Calculated properties

We ran r2SCAN meta-GGA on tetragonal Co3NiPt4 in I4/mmm and found that its imaginary part of the interband dielectric function at 3 eV is 15 and its imaginary part of the interband dielectric function at 5 eV is 5.9.
When tetragonal La2Rh4AsP3 in P-4m2 is calculated with r2SCAN meta-GGA, the electric field gradient Vzz at La is 0.80 ×10²¹ V/m², the η of the EFG at La is 0.04, the abs(CQ) for La is 3.96 MHz, the highest La NQR frequency is 0.849 MHz, the electric field gradient Vzz at As is -10.3 ×10²¹ V/m² and the η of the EFG at As is 0.00.
When rhombohedral Mg2Pd4BiSb in R-3m is calculated with r2SCAN meta-GGA, the 4d-projected local density of states at the Fermi level per eV per palladium atom is 0.20, the 6s-projected local density of states at the Fermi level per eV per bismuth atom is 0.061, the 6p-projected local density of states at the Fermi level per eV per bismuth atom is 0.51, the 5s-projected local density of states at the Fermi level per eV per antimony atom is 0.095 and the 5p-projected local density of states at the Fermi level per eV per antimony atom is 0.46.
When orthorhombic BaIr2Ga3 in Cmcm is calculated with r2SCAN meta-GGA, the volume-normalized absorption cross section of a small nanosphere in water (400–700 nm) is 22 μm²/μm³ and the volume-normalized absorption cross section of a small nanosphere in water (700–1350 nm) is 6.4 μm²/μm³.
We ran HSE06 hybrid DFT on rhombohedral Y2SiTe in R3m and found that its calculated fundamental gap including spin–orbit effects is 0.00 eV.
We ran r2SCAN meta-GGA on trigonal Mn4Ga2CN in P-3m1 and found that its bulk modulus B0 is 122 GPa.
When cubic ZrGe in Fm-3m is calculated with r2SCAN meta-GGA, the L* (CIELAB colour) is 76, the redness (a*) is 2, the b* coordinate in CIELAB colour space is 4 and the C*ab is 4.
When rhombohedral FrAmF6 in R-3 is calculated with r2SCAN meta-GGA, the convex hull distance ΔE_hull is 0.0 meV per atom, the calculated density is 6.03 g/cm^3 and the formation energy per atom including spin-orbit coupling is -3.225 eV/atom.